First-principles data

Cu2CdSiSe4 (Pc)
functional: r²SCAN+rVV10
cell volume per atom: 22.2 Å³ per atom